1. hcp hafnium (P6₃/mmc): MS2 single-crystal elastic constant C33 211 GPa, single-crystal elastic constant C44 57.2 GPa, single-crystal elastic constant C66 61.5 GPa; vs measured: C33 = 196.9 GPa (hcp, single crystal, 298 K, contains 4.1 mass% Zr), C44 = 55.7 GPa (hcp, 298 K), C66 = 55.1 GPa (hcp, single crystal, 173 K, contains 4.1 mass% Zr)